Calculated properties

At the PET-OMAD-S (machine-learned potential) level, ordered PtGe0.5Si0.5 (Pmma, orthorhombic) shows a lowest ω_opt(Γ) (< 0 if imaginary) of 25.19 cm-1.